formula & case & method & RI & birefringence & experimental value \\
\hline
chrysoberyl (Al$_2$BeO$_4$) & structure from r2SCAN relaxation & r2SCAN with independent particles and HSE06's gap, at 589 nm & 1.70 & 0.00707 & refractive index = 1.745 (chrysoberyl, at 589 nm), size of the birefringence = 0.009 (chrysoberyl, single crystal, natural gem) \\